At the DFT-r2SCAN level, a (11-20)-oriented surface of BaSrSiO4 [P3, #143] shows a surface energy of 0.82 J/m2.
At the r2SCAN+rVV10 level, the (11-1) surface of CsRbPdGe2 [C2] shows a surface energy of 0.40 J/m2.
At the DFT-r2SCAN level, a (110)-oriented surface of SnGe3O8 [Cmmm, #65] shows a surface energy of 1.23 J/m2.
According to DFT-r2SCAN, a (44-1)-oriented surface of PtGe3O8 [C2/c, #15] has a surface energy of 1.45 J/m2.